Calculations on the reaction Si-O + H2O → Si-OH + H-O of one molecule with one Si-O bond in a-SiO2 (normal density, bond-switching model) (bond with min. E_TS among those tested) with rev-vdW-DF2 on r²SCAN+rVV10 geometries (remark: barely checked against measurements; the glass is a bond-switching model; probably about 0.2 eV too low, to judge by coupled cluster on molecules; the attacked bond doesn't fully break) yield an E_TS − E(lowest state of the molecule beside the bond) of 0.84 eV.
With r²SCAN+rVV10, we obtain for the reaction SiH3* → SiH2* + H* (decomposition of an adsorbed fragment; the group's H moves to a surface Si atom that is two bonds from its site) at two neighbouring top atoms (Si-SiH3 and bare Si) on otherwise H-saturated 4H-SiC(0001) (0.98 nm² surface cell) (remark: this method missed its lab check on barriers) an activation barrier of 0.43 eV and an energy barrier of the reverse step of 0.53 eV.
With r²SCAN+rVV10, we obtain for the etch step (*Si)SiF3 + *Si-F → *Si + *Si + SiF4(g) (SiF4 leaving, with a neighbour's F; once the site has reacted with 2 F2) on Si(100)-(2×1) passivated with one F per dimer atom (two per dimer) (1.18 nm² surface cell) (remark: this method missed its lab check on barriers) an activation barrier of 1.50 eV and a reverse barrier from the adsorbed products of 1.01 eV.
With HSE06-D3(BJ)//r²SCAN+rVV10, we obtain for the reaction N-H* + MoO2Br2 → N-MoOBr2(OH)* on a-Si3N4 with 4.3 NH2/nm² and 4.3 NH/nm² (1.16 nm² supercell) (remark: r2SCAN+rVV10 missed its lab check on barriers; a lower path may exist; its edge-sharing tetrahedra may be unusually reactive; one patch of a glass that a learned potential made; the slab has a lower form) an activation barrier from the adsorbed state of 0.82 eV and a transition-state level, with the zero of energy at the separated reactants of -0.97 eV.
Calculations on the reaction SiH2CH3* → SiH* + CH4(g) (elimination from an adsorbed fragment; the group's CH3 leaves with one of its own H atoms) at the two atoms of one dimer (Ge-SiH2CH3 and Ge-H) on H/Ge(001)-(2×1), H-covered everywhere but the reaction site (2.56 nm² surface cell) with r²SCAN+rVV10 (remark: not checked against measurements) yield an energy barrier measured from the start of the path of 2.76 eV, a reverse barrier from the adsorbed products of 1.13 eV and an overall reaction barrier, maximum energy rise from any state to a subsequent state, including product desorption of 2.76 eV.
Calculations on the reaction SiHCl* → SiH* + Cl* (decomposition of an adsorbed fragment; the group's Cl moves to a surface Ge atom that is three or more bonds from its site) bridging neighbouring atoms of two dimers in one row (Ge and Ge) on Si(001) 2×1 surface with the first layer replaced by Ge, without co-adsorbates (2.36 nm² surface cell) with rev-vdW-DF2//r²SCAN+rVV10 (remark: r2SCAN+rVV10 missed its lab check on barriers; a state with two lone dangling bonds may have a lower, spin-polarized form) yield an energy barrier measured from the start of the path of 0.87 eV and an energy barrier of the reverse step of 0.65 eV.
With RPBE//r²SCAN+rVV10, we obtain for the reaction C6H6N* + H2O → aniline + OH* at a full inhibitor layer of aniline (bound by aniline → C6H6N* + ½ H2; 2.0 per nm²) on pristine Co(0001) (1.47 nm² supercell) (remark: r2SCAN+rVV10 missed its lab check on layers' densities and losses; an unconfirmed saddle; includes a rearrangement of the surface; the reference surface isn't in its lowest form; the saddle covers only part of the step; the top comes before the co-reactant splits) an activation barrier from the adsorbed state of 0.05 eV.
Calculations on the reaction HfI4 → HfI3* + I* on amorphous WO3 with 4.1 OH per nm² (a model of tungsten's native oxide) (1.46 nm² cell) with rev-vdW-DF2//r²SCAN+rVV10 (remark: r2SCAN+rVV10 missed its lab check on barriers; from a constrained structure, not a true saddle; one patch of a glass that a learned potential made) yield an activation barrier from the adsorbed state of 0.24 eV and a transition-state level, with the zero of energy at the separated reactants of -0.83 eV.
Calculations on the reaction Hhfac → C5HF6O2* + H* (by C-H scission; Hhfac = hexafluoroacetylacetone (enol)) on bare W(110) (1.13 nm² cell) with rev-vdW-DF2//r²SCAN+rVV10 (remark: r2SCAN+rVV10 missed its lab check on barriers) yield an activation barrier from the adsorbed state of 1.17 eV and a transition-state level, with the zero of energy at the separated reactants of -2.02 eV.
With r²SCAN+rVV10, we obtain for the etch step *Hf + *OH + HBr(g) → *Hf-Br + H2O(g) (HBr turning OH into H2O; once the site has reacted with 1 HBr) on bare (-111) surface of monoclinic HfO2 (1.31 nm² surface cell) (remark: not checked against measurements) an activation energy from the adsorbed state of 0.12 eV, a relative energy of the transition state, with the separated reactants as zero of -0.39 eV and a reverse barrier from the adsorbed products of 0.53 eV.
With optB88-vdW//r²SCAN+rVV10, we obtain for the reaction C6H5FN* + H* → FC6H4NH2 at a full inhibitor layer of FC6H4NH2 (bound by FC6H4NH2 + OH* → C6H5NF* + H2O; 3.6 per nm²) on amorphous Al2O3 with 7.2 OH/nm² (1.11 nm² supercell) (remark: r2SCAN+rVV10 missed its lab check on layers' densities and losses; one patch of a glass that a learned potential made; the slab has a lower form) an activation energy of 0.79 eV, a ΔE_rxn to the adsorbed products of 0.21 eV, a reaction energy after desorption of the gaseous product of 1.50 eV and a ΔE_des (gaseous product) of 1.29 eV.
With optB88-vdW//r²SCAN+rVV10, we obtain for the reaction AcOH → OAc* + H* (by O-H scission; AcOH = acetic acid) on amorphous Ta2O5 with 4.7 OH/nm² (1.27 nm² supercell) (remark: r2SCAN+rVV10 missed its lab check on barriers; one patch of a glass that a learned potential made; the slab has a lower form) an activation barrier from the adsorbed state of 0.37 eV and a transition-state level, with the zero of energy at the separated reactants of -1.22 eV.